{"compound": "Ga4 In1 Te7", "space_group": "Pmn21", "system": "silicon substitutional on gallium (Si_Ga) (site 2 of 2), 1 of 8 replaced", "method": "vdW-DF3-opt2", "remark": "doubtful: it includes the strain energy of another functional's geometry", "energy of substitution [eV]": 0.40}
{"compound": "Ag1 Ca2 Pd2", "space_group": "C2/m", "system": "copper substitutional on silver (Cu_Ag), 1 of 6 replaced", "method": "r2SCAN meta-GGA", "cell length a [Å]": 9.552, "cell parameter along the b axis [Å]": 5.746, "unit cell dimension c [Å]": 4.447, "mean dopant–neighbour distance over the 4 closest atoms [Å]": 2.574, "ΔV_atom/V_atom [%]": -0.945}
{"compound": "Bi1 I6 K2 Rb1", "space_group": "R3", "system": "lead substitutional on bismuth (Pb_Bi), 1 of 4 replaced", "method": "r2SCAN meta-GGA", "total magnetization of the cell [μB]": 1, "maximum spin magnetic moment on a single atom [μB]": 0.116}
{"compound": "Ir2Ni12CuAg", "space_group": "Cmmm", "method": "DFT (PBEsol)", "net magnetization [μ_B/atom]": 0.44}